Calculated properties

ZrScRu7 (Cm)
functional: SevenNet-l3i5 (machine-learned potential)
remark: without LO-TO splitting
top zone-centre optical mode: 309 cm-1